## VPtSSe₃ [P3m1], keeping the TaPtSSe₃ lattice
r²SCAN+SOC results
density of electronic states g(E) within roughly 0.2 eV on either side of the Fermi level: 0.435 states/eV per atom
maximum site-projected spin moment: 1.468 Bohr magnetons
maximum absolute site-resolved orbital moment m_orb: 0.033 Bohr magnetons

## TiMo4Ge3 [I4/mmm]
optB88-vdW results
density of electronic states g(E) within roughly 0.2 eV on either side of the Fermi level: 0.852 states/eV per atom

## Ta₅Ti₃ [P4/mmm]
DFT-r2SCAN results
density of electronic states g(E) within roughly 0.2 eV on either side of the Fermi level: 1.807 states/eV per atom

## 1T-NbSe₂, [11-20] axis strained uniaxially by +1.2%
r²SCAN+rVV10 results
density of electronic states g(E) within roughly 0.2 eV on either side of the Fermi level: 0.612 states/eV per atom
average v_F: 4.467 10⁵ m/s
E(ε) − E(0): 1.142 meV atom⁻¹
stress along the uniaxial loading direction (positive for tension): 1.397 GPa

## V4C2AsSe [P-6m2]
r²SCAN+rVV10 results
density of electronic states g(E) within roughly 0.2 eV on either side of the Fermi level: 0.641 states/eV per atom

## SrCuSb₂ [P4/nmm]
DFT (LDA) results
density of electronic states g(E) within roughly 0.2 eV on either side of the Fermi level: 0.464 states/eV per atom

## Pb₅Bi₂OSe [P4/mmm], keeping the Ba₅Bi₂OSe lattice
AM05 results
density of electronic states g(E) within roughly 0.2 eV on either side of the Fermi level: 0.215 states/eV per atom

## MnCo2Sn [Fm-3m], +0.5% biaxial strain in the (111) plane
DFT-HSE06 results
density of electronic states g(E) within roughly 0.2 eV on either side of the Fermi level: 0.580 states/eV per atom
spin polarization near the Fermi level: -51.88 %
maximum site-projected spin moment: 3.815 Bohr magnetons
measured: unstrained MnCo2Sn (L2_1, Fm-3m): ordered moment = 3.6 μB (for Mn)